DFT results

r2SCAN predicts that a 2D form of ZrTiSe₂Te₂ (in-plane εxx = εyy = +3%) has a mean in-plane stress, positive in tension of 1.739 N/m.
PBEsol predicts that MnCoGe (P6₃/mmc, hexagonal) (-1% (0001) biaxial strain) has a net moment of 0.93 μB/atom. Experimentally, unstrained MnCoGe (Ni2In type, P63/mmc) has a saturation moment per atom of 0.9 μB.
HSE06 predicts that copper tantalum selenide (P4̄3m, cubic) has a theoretical smallest direct gap of 2.978 eV.
PET-MAD-S 1.6+D3(BJ) (machine-learned potential) gives InGaTe2 (R3m) an energy of formation of -0.43 eV/atom.
LDA predicts that a 2D form of triniobium octaiodide has a mean distance to the nearest neighbour of 2.780 Å, a height between the outermost atoms of 3.994 Å, a lattice constant a of 7.455 Å and a mean distance from the I site to its first shell of neighbours of 2.807 Å.
r2SCAN+D3(BJ) gives LiBiI4 (Imma) (+1% biaxial strain in the (001) plane, other dimensions held) a theoretical smallest direct gap of 2.114 eV.
optB88-vdW predicts that PbGe3S2Se2 (Imm2) has a theoretical band gap of 0.76 eV.
r2SCAN predicts that Pb₄SnS₃Te₂ (I4mm, tetragonal) has an energy of formation of -0.52 eV/atom.
LDA predicts that SiGe (P3m1, trigonal) (uniaxial strain ∥ [11̄00]: -0.5%) has a volume of 20.8 Å³/atom.
SevenNet-l3i5 (machine-learned potential) gives Mn3AgZn4 (Cmmm) an energy of formation of 0.05 eV/atom.
PBE predicts that ZrTiNb₂N₄ (C2/m, monoclinic) (uniaxial strain ∥ [100]: -1%) has a lattice constant a of 10.29 Å, a lattice constant b of 3.139 Å, a lattice constant c of 5.432 Å, a density of 7.301 g/cm³, a mean distance to the nearest neighbour of 2.168 Å and a shortest distance from Ti to its first shell of neighbours of 2.139 Å.
PET-OMat-S (machine-learned potential) predicts that OsAl2 (Immm) has an energy of formation of -0.25 eV/atom.